transition-state theory on ωB97M-V//r2SCAN+rVV10 gives bis(cyclopentadienyl)dimethylhafnium adsorbed on Si(100)-(2×1), with one H on each dimer atom (1.18 nm² cell) (remark: not checked against measurements) a log10 of the molecular desorption rate constant in s⁻¹ at 150 °C of 10.5, a log10 of the molecular desorption rate constant in s⁻¹ at 250 °C of 11.9 and a log10 of the molecular desorption rate constant in s⁻¹ at 350 °C of 12.8.

unimolecular rate theory on ωB97M-V//PBE0-D3(BJ) predicts that gaseous WOI3 (10 Pa diluted in 100 Pa N$_2$) (remark: this method missed its lab check on main-group rates) has a decadic logarithm of the maximum total rate coefficient for single-step unimolecular decomposition in s⁻¹ at 100 °C of -14.7, a decadic logarithm of the maximum total rate coefficient for single-step unimolecular decomposition in s⁻¹ at 200 °C of -8.7, a decadic logarithm of the maximum total rate coefficient for single-step unimolecular decomposition in s⁻¹ at 300 °C of -5.1, a decadic logarithm of the maximum total rate coefficient for single-step unimolecular decomposition in s⁻¹ at 400 °C of -2.5 and a T(k$_{tot}$,upper = 0.01 s⁻¹) for one-step unimolecular decomposition of 430 °C.

CCSD(T)//ωB97X-D3(BJ) gives the gas-phase dissociation InF3(CO) → InF3 + CO (remark: not checked against measurements) a bond dissociation energy (BDE) at 0 K of 0.49 eV.

scalar-relativistic MP2 gives an isolated pair of neutral O and Ru atoms (lowest electronic state found, classical scattering by the repulsive part of the potential, by centre-of-mass energy) (remark: not checked against measurements) a momentum-transfer cross section at 100 eV of 2.44 Å², a momentum-transfer cross section at 300 eV of 1.54 Å² and a momentum-transfer cross section at 1000 eV of 0.809 Å².

r2SCAN+rVV10 on rev-vdW-DF2 geometries predicts that an ordered monolayer of the amine C10H6F17N (R-NH2 → RNH2*, R = 1H,1H,2H,2H-perfluorodecyl) on bare (111)-oriented Cu$_2$O surface (3.23 molecules/nm², 1 per cell) (remark: this kind of calculation missed its lab check; such changes were mostly too negative; a non-stoichiometric surface may be more stable; includes a rearrangement of the surface) has a change in work function after coating, taken as the vacuum-level step with band bending neglected of -1.81 eV.

ωB97M-V//ωB97X-D3(BJ) gives gaseous YCl2(OMe) (name: dichloro(methoxo)yttrium) (remark: not checked against measurements) an ionization energy without geometry relaxation of 10.57 eV, an adiabatic ionization energy (AIE) of 9.76 eV, an electron affinity at the fixed neutral geometry of 0.83 eV, an electron affinity (adiabatic) of 0.99 eV and a vertical detachment energy (VDE) of the anion of 1.19 eV.

PBE0-D3(BJ)//ωB97X-D3(BJ) gives the loss of CO from FeH$_2$(CO) to give FeH$_2$ in the gas phase (remark: not checked against measurements; a ground state's spin is unsure) a bond dissociation energy (BDE) at 0 K of 0.51 eV.

LAK on r2SCAN geometries gives an In atom (bonded to 6 O; to 5 O without the defect; 2.99 Å from the defect) at interstitial H (charge -1; as H on metal; nearest metals In at 1.8 Å, In at 2.0 Å, In at 2.9 Å, In at 3.0 Å and Ga at 3.0 Å) in a-In–Ga–Zn–O with cation ratio In:Ga:Zn = 4:1:1 (remark: such values missed their lab check, which had only other elements; a learned potential made the glass; usually not the lowest form at this charge) an indium-115 quadrupolar coupling C_Q of 245 MHz.

harmonic transition-state theory on r2SCAN+rVV10//rev-vdW-DF2 predicts that the reaction acac* → CH3C(O)CHC(CH2)O* + H* on Mo(321) (acac: acetylacetonate) (remark: the same calculation in rev-vdW-DF2 missed its lab check on barriers) has a log10 of the forward rate coefficient in s⁻¹ at 200 °C of 10.1, a log10 of the forward rate coefficient in s⁻¹ at 300 °C of 10.6, a log10 of the forward rate coefficient in s⁻¹ at 400 °C of 11.0 and a log10(k$_{rev}$/s⁻¹) at 300 °C, per site at unit coverages of 3.2.

DFT-PBEsol gives a pair made of a carbon vacancy defect and a nitrogen substitutional on carbon (VC–NC) in zinc-blende SiC (at the energy minimum of the migration path) (remark: a rival form or path lies close; not checked against measurements) a relaxation volume ΔV$_{rel}$ of the +1 charge state, Fermi energy at the valence band edge of -5.1 Å^3 and a trace of the relaxation volume tensor for q = +1, E$_F$ at the CBM of -5.7 Å^3.

DFT-r2SCAN predicts that an In atom (neighbours O at 2.03, 2.12, 2.20, 2.22 and 2.25 Å; nearest metal Zn at 3.14 Å; 2.03 Å from the defect) at an O vacancy holding one H (charge 0; as H on metal; the missing O was bonded to 2 In, 1 Ga and 1 Zn; nearest metals In at 2.0 Å, In at 2.0 Å, In at 2.6 Å, In at 3.3 Å and Ga at 3.5 Å) in a-In–Ga–Zn–O with cation ratio In:Ga:Zn = 5:1:3 (remark: not checked against measurements; a learned potential made the glass; the structure isn't a minimum in HSE06; it may ionize in a larger cell; this method's Ga and In couplings were 30 to 70% too small in two measured radicals; the isotropic part lacks core polarization; this form is never the stable one in HSE06) has a ¹¹⁵In Fermi contact hyperfine coupling of 933 MHz, a ¹¹⁵In hyperfine interaction along the principal axis of weakest coupling of 899 MHz, a ¹¹⁵In hyperfine interaction along the principal axis of second-strongest coupling of 903 MHz and an A$_{max}$(¹¹⁵In) (hyperfine principal value of largest magnitude) of 997 MHz.

CCSD(T)//ωB97X-D3(BJ) predicts that the fragmentation of an isolated SiCl$_2$(AsH$_3$) molecule into SiCl$_2$⁻ and AsH$_3$ upon electron attachment (remark: not checked against measurements) has a minimum energy thermochemically required for the reaction at 0 K of -1.03 eV.

LAK with a full core hole on r2SCAN geometries gives a hydroxyl's O at interstitial H (charge +1) in amorphous In-Ga-Zn oxide (In:Ga:Zn = 3:1:2) (remark: such values missed their lab check; a learned potential made the glass; some sites include a lasting rearrangement of the glass) a mean change in the oxygen K-edge X-ray absorption onset energy of the same atom on introducing the defect (16 sites) of 1.99 eV, an O K-edge absorption onset shift relative to the same atom without the defect, minimum over 16 sites of 1.04 eV, a maximum signed shift among 16 sites of the O K-edge NEXAFS onset from that of the same atom in the defect-free cell of 2.61 eV, a standard deviation (1σ) of the O K-edge absorption onset shift over 16 sites of 0.37 eV, an O K-edge XAS onset shift vs. the same atom without the defect (mean of the 6 sites with 2 In and 1 Zn nearest neighbors) of 1.92 eV and a shift of the onset of the O K-edge absorption (relative to the same atom without the defect, mean over the 3 sites where it's bonded to 3 In) of 2.43 eV.

rev-vdW-DF2 gives N in place of one Al atom 4.0 Å below the Al-terminated Al3Ti(110) surface (N relaxes off the site) (remark: this method missed its lab check on pure metals) a formation energy of substitutional N at the Al site relative to NH$_3$(g) − 3/2 H$_2$(g) and Al(s) of 1.02 eV.

ωB97M-V/SMD//B3LYP-D4 with 12 explicit outer waters predicts that the aqueous equilibrium [Sn(H2O)5]²⁺ + C3H3N2⁻ ⇌ [Sn(C3H4N2)(OH)(H2O)]⁺ + 3 H2O (ligand, in any protonation state: imidazole) (remark: this method missed its lab check; the method's mean absolute error on like measurements is 1.8 log units) has a log10 of the complex formation constant at 25 °C of 15.3 and a ΔG° of reaction at 25 °C of -87.2 kJ mol⁻¹.

r2SCAN+rVV10 predicts that O-deficient, N-doped tetragonal HfO$_2$ (P42/nmc) with 9.38% N on anion sites and 4.69% compensating vacancies on O sites (Hf$_{32}$O$_{55}$N$_6$ periodic cell, no epitaxial constraint, relaxed lattice) (remark: this method missed its lab check) has a relative energy with respect to the ferroelectric Pca2_1 phase of -16.6 meV per formula unit.

HSE06 on r2SCAN geometries gives an In atom (bonded to 5 O at 2.06 to 2.31 Å) in amorphous InGaZnO$_4$ cooled from the melt at 270 K/ps (quenched structure 7, no defects) (remark: such values missed their lab check, which had only other elements; a learned potential made the glass) an indium-115 quadrupolar coupling C_Q of -221 MHz.

rev-vdW-DF2 predicts that gaseous In(C15H27P2) (C15H27P2 has SMILES CC(C)(C)c1pc(C(C)(C)C)c(C(C)(C)C)[p-]1) (from the crystal with space group P-1, 2 formula units per primitive cell, an ordered model of a disordered crystal) has a magnitude of the molecular dipole of 1.33 D and an average In–P bond length of 2.870 Å.

optB88-vdW//rev-vdW-DF2 gives Ru(CH$_2$CHCHCH) on Ru(0001) (remark: the same calculation in rev-vdW-DF2 missed its lab check) a formation energy relative to Ru(s), CH$_4$(g) and H$_2$(g) of 4.17 eV.

DFT-r2SCAN predicts that slip by 1/2[1-10] on (111) in GaP (space group F-43m) (in the shuffle set, with 10×10²⁰ free electrons per cm³) has a magnitude of the slip displacement vector of 3.855 Å.

ωB97X-D3(BJ) predicts that gaseous Mn(iPr-amd)⁻ (sextet, anion of: (N,N'-diisopropylacetamidinato)manganese) has a zero-point vibrational energy of 6.625 eV.

ωB97X-D3(BJ) predicts that gaseous TeCl(SH)⁻ (doublet, anion of: chloro(sulfanyl)tellurium) has a Hirshfeld charge of the tellurium atom of -0.13 e, a Hirshfeld charge of the chlorine atom of -0.56 e, a Hirshfeld charge of the sulfanyl group of -0.31 e, a Hirshfeld atomic spin population of tellurium of 0.76, a Hirshfeld atomic spin population of chlorine of 0.09 and a Hirshfeld spin population on the sulfanyl ligand of 0.14.

DFT-r2SCAN gives a mercury substitutional on silicon (HgSi) in quartz (SiO$_2$) (space group P3$_2$21) (ground-state structure at each charge state q) (remark: a doubtful state; depends on the cell's size; not checked against measurements) a pressure coefficient of the (0/-1) charge transition level with respect to the valence band edge of -107 meV/GPa and a d[E$_C$ − ε(0/-1)]/dP of 200 meV/GPa.

ωB97X-D3(BJ) predicts that the transition state of the gas-phase ligand exchange IrCp(CO)2 + Al(CH3)3 → Ir(CH3)(CO)2 + Al(CH3)2Cp (singlet path, step 1 of 2) has a d(Ir–C) for the bond broken by the reaction of 2.26 Å, a MBO of the Ir–C bond that breaks in the reaction of 1.20, a d(Al–C) for the bond broken by the reaction of 2.00 Å, a MBO of the Al–C bond that breaks in the reaction of 0.92, a r_Ir–C (bond formed during the reaction) of 2.89 Å and a Mayer bond order of the new Ir–C bond made by the reaction of 0.14.

DD-PBE0 on HSE06 geometries gives a pair made of a gallium vacancy defect and a fluorine substitutional on oxygen (VGa–FO) in β-Ga$_2$O$_3$ (space group C2/m) (charge +1, spin 3/2, on the Ga site with 4 O at a mean 1.84 Å and the O site with 3 Ga at a mean 1.91 Å, about Cs symmetry, nucleus: O with 3 Ga at 1.85 to 1.96 Å, 2.53 Å from the atom with the most spin, mean of 2 alike) (remark: the ground state is unsure) an a$_{iso}$(¹⁷O) of -7.89 MHz, a ¹⁷O dipolar hyperfine coupling T (A∥ = a$_{iso}$ + 2T) of -4.94 MHz, a ¹⁷O quadrupole coupling constant of 4.62 MHz and a Voronoi atomic spin population ρ of 0.080 electrons.

r2SCAN ΔSCF on r2SCAN+rVV10 geometries gives a surface Al atom (bonded to 6 Ru and 4 Al, and to 2 Co of the adsorbate; 0.1 Å below the adsorbate-free surface's top heavy atom) beside reacted dicobalt hexacarbonyl tert-butylacetylene (split into C10H9Co2O4 (on Al and Ru), 2 × CO (on Ru) and H (on Ru)) on RuAl(110) (clean surface) (at a coverage of 1.00/nm²) (remark: its lab check passed, but had no case like this; its calibration, in a metal, may not carry over; other products may be lower) an Al 2p3/2 BE (vs. E$_F$, one-point calibration to experiment) of 72.01 eV.

r2SCAN-D4//ωB97X-D3(BJ) gives the gas-phase dissociative electron attachment e⁻ + Zr(SiH3)(OMe)3 → Zr(OMe)3⁻ + SiH3 (remark: not checked against measurements) a minimum energy thermochemically required for the reaction at 0 K of 2.31 eV.

DFT-r2SCAN gives tetragonal MoSi$_2$ (space group I4/mmm) (C11b phase, under uniaxial compressive stress along [100]) a compressive true stress σ$_{true}$ at 0.8% compressive strain of 3.13 GPa, a compressive true stress σ$_{true}$ at 2% compressive strain of 7.91 GPa, a compressive true stress σ$_{true}$ at 4% compressive strain of 16.2 GPa, a compressive true stress σ$_{true}$ at 6% compressive strain of 25.1 GPa, a compressive true stress σ$_{true}$ at 8% compressive strain of 34.3 GPa and a compressive true stress σ$_{true}$ at 10% compressive strain of 42.7 GPa.

HSE06-D3//r2SCAN+rVV10 gives MoO$_2$Cl$_2$ adsorbed on germanium (100)-(2×1) terminated with one Cl per dimer atom (undissociated, 0.78 molecules/nm²) (remark: not checked against measurements) an E$_{ad}$ (negative values indicate attraction to the surface) of -0.50 eV.

RPBE predicts that Al self-diffusion along the Σ11 (113)[1-10] symmetric tilt grain boundary in fcc Al (remark: the same calculation in r2SCAN missed its lab check; may depend on the cell's width) has a self-interstitial migration barrier along [1$\bar{1}$0] (Al) of 0.09 eV.

PBEsol on r2SCAN+rVV10 geometries gives an unsupported 6-cation-layer HfO$_2$ (101) slab cleaved from the tetragonal P42/nmc phase (indices referred to a 3.6 × 3.6 × 5.2 Å cell, clean surfaces, 1 Be substituting for Hf and 1 O vacancy per 45 Å² surface cell, dopants in the top cation layer) (remark: not checked against measurements; the doped film is only metastable) a solution energy (taking up wurtzite BeO and giving off monoclinic HfO2) of 0.924 eV per Be and a Δ(E$_{vac}$,near − E$_{vac}$,far) on doping (faces near to and far from the dopants) of 0.04 eV.

r2SCAN+rVV10 predicts that monoclinic (P21/c) Hf0.25Zr0.75O2 with Ca on 3.12% of the cation sites and compensating vacancies on 1.56% of the O sites (stress-free, one quasi-random Zr24Hf7CaO63 cell) has an effective coordination number (ECN) of O of 3.4 and an average first-shell bond length of O of 2.139 Å.